Simulation summary

Q: What does r2SCAN meta-GGA give for RhIrGa₂ (P4/mmm, no. 123)?
A: The electric field gradient Vzz at Ir is -2.08 ×10²¹ V/m², the electric field gradient asymmetry η at the iridium nucleus is 0.00, the Ir NQCC (absolute value) is 41.1 MHz and the highest Ir NQR frequency is 20.6 MHz.

Q: What does r2SCAN+rVV10 give for amorphous Sb26Te74 (remark: a learned potential made the glass; this method failed its lab check; its conductivities tend to be low)?
A: The Allen-Feldman thermal conductivity at 100 K is 0.151 W/m-K, the Allen-Feldman thermal conductivity at 150 K is 0.157 W/m-K, the Allen-Feldman thermal conductivity at 200 K is 0.159 W/m-K, the Allen-Feldman thermal conductivity at 250 K is 0.160 W/m-K, the Allen-Feldman thermal conductivity at 400 K is 0.162 W/m-K and the Allen-Feldman thermal conductivity at 500 K is 0.162 W/m-K.